Nitrogen replacing fluorine in trigonal yttrium oxyfluoride was studied in DD-RSH-CAM, where its minimum N–O interatomic distance in charge state +1 equals 1.39 Å, its N off-site displacement, q = +1 equals 1.25 Å, its minimum N–Y interatomic distance in charge state -1 equals 2.34 Å, its N off-site displacement, q = -1 equals 0.02 Å, its minimum N–Y interatomic distance in charge state -2 equals 2.21 Å and its N off-site displacement, q = -2 equals 0.04 Å.